Simulation summary

Within PBE, SnSi2Ge3 (C2) is found to have an average volume per atom of 24.5 Å3/atom.

Mg5In intermetallic (P-62m) was studied in PET-OMAD-S (machine-learned potential), where its average volume per atom equals 22.2 Å3/atom.

PtFeCo3Ni3 intermetallic (C2/m) was studied in PBEsol, where its average volume per atom equals 11.2 Å3/atom.

Within r2SCAN+D3(BJ), Ga2TeSe (R3m) is found to have an average volume per atom of 27.4 Å3/atom.